Computed values

| formula | symmetry | method | remark | calculated VBM–CBM gap [eV] |
|---|---|---|---|---|
| cubic strontium platinum zirconium oxide Sr₂PtZrO₆ | Fm-3m, no. 225 | HSE06 | - | 3.6 |
| tetragonal iron cobalt gold nitride Fe₂CoAuN | P4/mmm, no. 123 | r2SCAN | - | 0.0 |
| M'-O₄TaTm | - | r2SCAN | 4f levels left out | 4.6 |
| cubic sodium cadmium fluoride Na₆CdF₈ | Fm-3m, no. 225 | HSE06 | - | 6.8 |
| triclinic C₁₆H₁₁F₃O | P-1, no. 2 | r2SCAN+rVV10 | - | 2.5 |
| trigonal rubidium silver molybdenum oxide Rb₃AgMo₂O₈ | P-3m1, no. 164 | r2SCAN | - | 3.7 |
| monoclinic thallium indium protactinium selenide Tl₂InPaSe₄ | P2/m, no. 10 | HSE06 | - | 0.0 |
| orthorhombic Ta-Ni-Pt compound TaNi₅Pt₆ | Cmmm, no. 65 | r2SCAN | - | 0.0 |
| trigonal CeHPtSb | P3m1, no. 156 | HSE06 | - | 0.0 |
| KBe2VF8 | R-3 | HSE06 | - | 3.8 |
| tetragonal CuKNa₄O₂Se | P4/mmm, no. 123 | r2SCAN | - | 1.9 |
| C8H8O4W | Aea2 | HSE06 | - | 4.1 |